We ran RPBE on the (30-35) twin boundary of MoP in its WC-type structure (remark: not checked against measurements) and found that its work of separation, W_sep is 2.91 J/m².

We ran LAK with a full core hole on r²SCAN geometries on an O atom (of a hydroxyl; neighbours Zn at 2.05 Å (which has 4 O), Ga at 2.06 Å (5 O), In at 2.59 Å (6 O); H at 0.976 Å; 0.98 Å from the defect) at interstitial H (charge +1; as a hydroxyl; nearest metals Ga at 2.4 Å, Zn at 2.5 Å, Zn at 2.6 Å, In at 2.9 Å and Zn at 2.9 Å) in amorphous InGaZnO4 generated with a cooling rate of 270 K/ps (1 eV broadening, energy scale calibrated to ZnO's measured peak) (remark: not checked against measurements; a learned potential made the glass; includes a lasting rearrangement of the glass) and found that its cross section at the 1st of 2 maxima in the O K-edge NEXAFS spectrum is 1.54 Mb and its absolute height of the 2nd of 2 peaks in the oxygen K-edge absorption spectrum is 0.50 Mb.

When I on S's site in free-standing monolayer 1T-SnS2 is calculated with r²SCAN+rVV10 (remark: not checked against measurements), the neutral formation energy referenced to solid I and α-S is 0.93 eV.

When the gas-phase ion-pair formation e⁻ + SnH3Cl → SnH2Cl⁺ + H⁻ + e⁻ is calculated with PBE0-D3(BJ)//ωB97X-D3(BJ) (remark: not checked against measurements), the 0 K thermochemical limit for the reaction is 10.30 eV.

We ran ωB97M-V/SMD//B3LYP-D4 on the aqueous cleavage of the Si-Si bond of Si(OH)F2-SiH3 (a cluster model of silicon) by HF2⁻ (3 further explicit waters, etchant at 1 mol/L, associative path) (remark: this method missed its lab check) and found that its electronic energy of the third intermediate relative to the separated reactants (with the bond broken and a new group on the center) is -28.1 kJ/mol, its electronic energy of the fourth saddle point (hydrogen transfer) measured from the separated-reactant limit is -25.2 kJ/mol, its electronic energy of the fourth intermediate relative to the separated reactants (with the bond broken and a new group on the center) is -38.8 kJ/mol, its electronic energy of the fifth transition state relative to the separated reactants (2 H transfers) is -33.0 kJ/mol and its electronic energy of the exit-channel complex relative to the separated-reactant asymptote is -196.5 kJ/mol.

When the fourth intermediate in the aqueous cleavage of the Si-N bond of Si(NH2)2-NH in the ring Si(NH2)2NH(SiH2NH)2 (a cluster model of silicon nitride) by HF (3 further explicit waters, etchant at 1 mol/L, associative path; at this point: adduct) is calculated with B3LYP-D4/C-PCM, the length of the Si–N bond to the leaving group is 2.073 Å, the new-bond length d(Si–F) is 1.719 Å and the ∠(new ligand–central atom–leaving group) is 176 deg.

When an O atom (bonded to H and C) of intact adsorbed EtCOOH on bare CoSi2(111), ending in a Si-Co-Si trilayer (coverage 0.91 per nm²) is calculated with r²SCAN ΔSCF on r²SCAN+rVV10 geometries (remark: not checked against measurements; at best metastable, as a reacted form is lower), the core-level O 1s binding-energy shift (relative to O bonded to H and C in gaseous EtCOOH, after adding the adsorbate-free surface's work function) is -1.27 eV, the initial-state part of the O 1s shift (relative to O bonded to H and C in gaseous EtCOOH, after adding the adsorbate-free surface's work function) is 2.02 eV and the final-state (screening) part of the O 1s shift (relative to O bonded to H and C in gaseous EtCOOH, after adding the adsorbate-free surface's work function) is -3.29 eV.

We ran scalar-relativistic MP2 on an isolated neutral Si–Ca atom pair (lowest electronic state found, head-on collision, by centre-of-mass energy) (remark: not checked against measurements) and found that its internuclear separation at closest approach for E = 1 eV is 2.112 Å, its internuclear separation at closest approach for E = 3 eV is 1.888 Å, its internuclear separation at closest approach for E = 10 eV is 1.517 Å, its internuclear separation at closest approach for E = 30 eV is 1.231 Å, its internuclear separation at closest approach for E = 100 eV is 0.951 Å and its internuclear separation at closest approach for E = 300 eV is 0.665 Å.

We ran DFT (r2SCAN) on Ru on Si's site paired with one Si vacancy in Ru2Si [Pnma] (remark: this method missed its lab check on diffusion in compounds; its lowest form is Ru vacancy plus 2 × Ru on Si's site; a lower path may exist) and found that its a-axis diffusion barrier is 3.78 eV, its activation energy for diffusion along a (formation + migration), stoichiometric crystal at 300 °C is 6.92 eV, its diffusion barrier along [100] with the lowest metastable state along the pathway as the energy zero is 3.49 eV, its ETS for migration along [100], with the unreconstructed defect as the energy zero is 3.17 eV, its migration barrier along b is 3.69 eV and its activation energy Q for diffusion ∥ b, defect formation energy plus migration barrier, stoichiometric compound at 300 °C is 6.84 eV.

We ran r²SCAN-D4//ωB97X-D3(BJ) on gaseous GaMe2(CH2tBu) (name: dimethyl(neopentyl)gallium) (remark: not checked against measurements) and found that its first adiabatic ionization energy is 7.76 eV.

When the reaction GeCl4(g) → GeCl3* + Cl* (dissociative adsorption) at two bonded surface atoms (bare Si and bare Si) on Si(110) surface with all other surface sites capped by H (1.25 nm² cell) is calculated with transition-state theory on r²SCAN+rVV10 (remark: this method missed its lab check on barriers), the log10 of the rate constant in s⁻¹ from the adsorbed state at 800 °C is 11.8 and the log10 of the rate constant in s⁻¹ from the adsorbed state at 1000 °C is 11.9.

When Si on Zn's site next to a vacancy of Zn in wurtzite ZnO [P63mc] (charge +2, spin 1, about Cs symmetry, nucleus: Zn with 4 O at 1.93 to 2.01 Å, 2.01 Å from the atom with the most spin, mean of 2 alike) is calculated with hybrid DFT (HSE06) (remark: the isotropic part lacks core polarization), the zinc-67 hyperfine interaction along the principal axis of weakest coupling is -6.65 MHz, the intermediate-magnitude principal value of the ⁶⁷Zn hyperfine tensor is -9.59 MHz and the principal component of A(⁶⁷Zn) with the largest absolute value is -10.1 MHz.

We ran optB88-vdW//rev-vdW-DF2 on the reaction 2 RuCl4(g) + 7/3 Si3H8(g) → Ru2Si3(s) + 4 SiCl2(g) + 28/3 H2(g) (remark: this method missed its lab check, putting depositions too far uphill) and found that its electronic energy change of the reaction, ΔE is -7.84 eV, its ΔrG at 200 °C, pi = 1 bar for every gas is -13.07 eV, its ΔrG at 300 °C, pi = 1 bar for every gas is -14.04 eV and its ΔrG at 400 °C, pi = 1 bar for every gas is -15.02 eV.

When the reaction SiHOH* → OH* + SiH* on Si-terminated Mo3Si(110) is calculated with rev-vdW-DF2, the oxygen-silicon distance in the activated complex (bond being broken) is 2.15 Å, the ν‡ (magnitude of the imaginary frequency, fixed slab) is 21 cm-1, the net QTAIM charge on the adsorbate in the transition state is -0.67 e and the ΔE_ZPE‡ for the forward reaction is -0.02 eV.

When the gas-phase reaction Rh(thd)(C2H4)2 → Rh(thd)(C2H4) + C2H4 (thd: 2,2,6,6-tetramethyl-3,5-heptanedionato) is calculated with a collision-limit estimate on ωB97M(2)//PBE0-D3(BJ) (remark: not checked against measurements), the upper-bound log10 k(p→∞) at 200 °C, with k in s⁻¹ is -1.5, the upper-bound log10 k(p→∞) at 300 °C, with k in s⁻¹ is 2.1 and the upper-bound log10 k(p→∞) at 400 °C, with k in s⁻¹ is 4.6.

We ran PBEsol ΔSCF on r²SCAN+rVV10 geometries on a Cl atom (in Cl3W; bonded to W; one of 2 alike) of reacted WCl5 (split into Cl3W (on Al and Ru) and 2 × Cl (on Al and Ru)) on pristine RuAl(110) (coverage 1.00 per nm²) (remark: not checked against measurements; other products may be lower) and found that its chemical shift of the chlorine 2p3/2 binding energy relative to chlorine bonded to hydrogen in HCl vapour, corrected by adding the work function of the adsorbate-free surface is -3.78 eV.